{"compound": "Ca2PtAg", "space_group": "P21/m", "method": "r2SCAN", "elastic constant (C46) [GPa]": -1.7}